Calculated properties

According to SevenNet-0 (machine-learned potential), a neutral tin antisite on the calcium site in Ca2Zn3Ga4Sn [P-4m2] (pure-element reservoirs, 30-atom supercell) has a ΔE_f of 1.9 eV.